Crystal & System & Functional & log₁₀ D*(O) (value or upper bound, 1200 K, 2% O vacancies, uMLIP MD) [cm²/s] & Base-10 logarithm of the oxygen ion conductivity (or its upper limit) at 1200 K with 2% vacancies on the oxygen sublattice from molecular dynamics using a universal machine-learning potential [S/cm] & Arrhenius barrier E_act for O diffusion at a vacancy fraction of 2% on O sites, by MD with a universal ML force field [eV] \\
\hline
orthorhombic CaVO3 & element: O, temperature: 1200, vacancies: 2 & PET-OMat, by classical dynamics & -5.97 & -0.46 & 0.34 \\